ferroelectric NbLiO₃ / LAK / CBM effective mass: 1.31 m_0